When the band of the Si-O stretch of OH bonded to Al and Si (one mode per cell) at the reacting site after the step O-SiMe3* + Al2Me6 → O-Al2Me5* + SiMe4 (earlier: SiMe3(NMe2) binds at O-H and loses NMe2 as HNMe2) on hydroxylated α-cristobalite SiO₂(101) (single silanols, 4.9 OH/nm²) (1.6 nm² surface cell) is calculated with r²SCAN+rVV10 (remark: not checked against measurements; the product may have lower forms), the infrared intensity (per cell, field normal to the surface) is 36 km/mol.